Simulation summary

Q: What does PBEsol give for Be4Ni4P [R3m, rhombohedral]?
A: The net magnetic moment μ is 0.00 Bohr magnetons per atom.

Task: estimate the r2SCAN result for ZrTaCN [P4/mmm].
Answer: net magnetic moment μ 0.00 Bohr magnetons per atom

Q: What does r²SCANh give for cubic double perovskite Ba2NbO6Y?
A: The net magnetic moment μ is 0.00 Bohr magnetons per atom.

Task: estimate the r2SCAN result for filled skutterudite CeFe4P12 [Im-3, cubic].
Answer: net magnetic moment μ 0.00 Bohr magnetons per atom

Task: estimate the r2SCAN result for B2C2Hf3 [R-3m, rhombohedral].
Answer: net magnetic moment μ 0.00 Bohr magnetons per atom

Q: What does r2SCAN give for BaThO3 [Pnma]?
A: The net magnetic moment μ is 0.00 Bohr magnetons per atom.

Task: estimate the r2SCAN result for SrHg4Cd [P-6].
Answer: net magnetic moment μ 0.00 Bohr magnetons per atom

Task: estimate the r²SCANh result for SrSn3S4 [R3].
Answer: net magnetic moment μ 0.00 Bohr magnetons per atom

Q: What does r²SCANh give for ScAl7P8 [P-4m2]?
A: The net magnetic moment μ is 0.00 Bohr magnetons per atom.

Q: What does r²SCAN+rVV10 give for Ba2O6SbSn [R3m, rhombohedral]?
A: The net magnetic moment μ is 0.00 Bohr magnetons per atom.

Task: estimate the r2SCAN result for GaIn2S4 [Fd-3m, cubic].
Answer: net magnetic moment μ 0.00 Bohr magnetons per atom

Q: What does r²SCAN+U give for NiO6V2 [C2/m, monoclinic] (remark: the magnetic order is undecided)?
A: The net magnetic moment μ is 0.00 Bohr magnetons per atom.

Task: estimate the HSE06 result for α-NaFeO2-type HfN2Sr.
Answer: net magnetic moment μ 0.00 Bohr magnetons per atom

Q: What does r2SCAN give for Hf2Te [C2/m, monoclinic]?
A: The net magnetic moment μ is 0.00 Bohr magnetons per atom.

Q: What does HSE06 give for CsGeMg3Sb [P4/nmm, tetragonal]?
A: The net magnetic moment μ is 0.00 Bohr magnetons per atom.

Task: estimate the r²SCAN0 result for Hf3O10Pt2 [C2/m, monoclinic].
Answer: net magnetic moment μ 0.00 Bohr magnetons per atom

Q: What does r2SCAN give for Cu3Ga3Zn [P4mm, tetragonal]?
A: The net magnetic moment μ is 0.00 Bohr magnetons per atom.

Q: What does r²SCAN+rVV10 give for CdGe8Se2 [P-3m1]?
A: The net magnetic moment μ is 0.00 Bohr magnetons per atom.

Q: What does r2SCAN give for Hf4N5Ta [I4/m, tetragonal]?
A: The net magnetic moment μ is 0.00 Bohr magnetons per atom.

Task: estimate the r²SCAN+rVV10 result for BaS4Tb2 [Pnma, orthorhombic] (remark: 4f moments left out).
Answer: net magnetic moment μ 0.00 Bohr magnetons per atom

Task: estimate the PBEsol result for LiZrSe2 [I41/amd].
Answer: net magnetic moment μ 0.00 Bohr magnetons per atom

Q: What does PBEsol give for As3Nb4Se [P-6m2, hexagonal]?
A: The net magnetic moment μ is 0.00 Bohr magnetons per atom.

Q: What does r2SCAN give for BaCdOS [P6_3mc, hexagonal]?
A: The net magnetic moment μ is 0.00 Bohr magnetons per atom.

Q: What does r²SCAN+rVV10 give for DyHS [P4/nmm, tetragonal] (remark: 4f moments left out)?
A: The net magnetic moment μ is 0.00 Bohr magnetons per atom.